DFT results

At the PET-OMAD-S (machine-learned potential) level, tetragonal In2AlSbAs2 [#119] shows an average volume per atom of 28.2 Å³/atom. At the DFT-PBEsol level, tetragonal Al2AsSb [#115] ((001) in-plane biaxial strain of -2%) shows an average volume per atom of 25.4 Å³/atom.